At the HSE06 level, the Fe-Al-Ga compound Fe₂Al₃Ga [C2, no. 5] (+0.5% biaxial strain in the (001) plane) shows a calculated energy band gap of 0.70 eV. According to LDA, Na₂K₂OSe [P4mm, no. 99] (-0.8% biaxial strain in the (100) plane) has a calculated energy band gap of 1.83 eV. At the PBEsol level, Pd3Cu [Pmm2] (remark: without LO-TO splitting) shows an ω_max(Γ) of 236 cm-1. According to r²SCAN, V6Mo3Al2Zn [Immm] has a density of states within about 0.4 eV of the Fermi energy of 0.981 states/eV per atom, a Voigt–Reuss–Hill shear modulus of 46.04 GPa, a VRH-averaged elastic modulus E of 128.0 GPa, a highest phonon frequency at q = 0 for the cell used in the calculation of 372.9 cm-1, a mixing energy relative to V₂MoAl and V₂MoZn in the Fm3̄m structure of -1.228 meV/atom and a Poisson's ratio from the Hill-averaged bulk and shear moduli of 0.390. At the r²SCAN level, Ga₄N₃As [P3m1, no. 156] shows an average volume per atom of 13.8 A^3/atom. At the PBEsol level, the W-Ru-Ag compound W₂Ru₃Ag₃ [Amm2, no. 38] shows an E_f of 0.41 eV/atom. At the vdW-DF2 level, CaSrOTe [P6₃mc, no. 186] shows an effective mass of electrons of 0.32 mₑ. At the PBEsol level, BaSrAuAs [F-43m] shows an average volume per atom of 28.4 A^3/atom.